r2SCAN meta-GGA predicts that a trigonal SrMgAu2Ga2(10-11) slab (space group P-3m1, No. 164) (half a plane of Mg termination above Au) has a surface energy per unit area of 0.95 J/m².
HSE06 hybrid DFT gives a C self-interstitial next to a Ga substitutional on Si in 4H-SiC (remark: at or just beyond a band edge in HSE06) a (3+/1+) thermodynamic transition level above the valence band edge of -0.06 eV and a (3+/1+) thermodynamic transition level below the conduction band edge of 3.20 eV.
HSE06 hybrid DFT gives the (100) surface of Sr2GeF8 (space group C2/m) (ending in Sr over 3 F, from the bulk band edges) an electron affinity (EA) of 0.14 eV.
r2SCAN meta-GGA gives the (100) surface of Ba2Cr3As2O2 (space group I4/mmm) (ending in Ba2Cr3As2O2 over Ba2Cr3As2O2) a surface energy per unit area of 1.07 J/m².
HSE06 hybrid DFT predicts that a disordered solid solution of SrMg2Sb0.476As1.524 (space group P-3m1, No. 164) has a calculated bandgap energy of 1.78 eV.
HSE06 hybrid DFT gives an O self-interstitial next to a Ge substitutional on La in hexagonal La2O3 (space group P-3m1, No. 164) (remark: the host may rearrange around Ge_La–O_i(-3)) a (1−/3−) thermodynamic transition level above the valence band edge of 3.69 eV and a (1−/3−) thermodynamic transition level below the conduction band edge of 1.62 eV.
r2SCAN+rVV10 gives monoclinic SbAs3Se6 (space group P2_1/m, No. 11) a volume per atom of 25.7 Å^3/atom.
r2SCAN+U+rVV10 predicts that a trigonal TiBr2(10-11) slab (space group P-3m1, No. 164) (Br termination above Ti) has a site-projected magnetic moment of the outermost Ti atoms of 1.60 Bohr magnetons.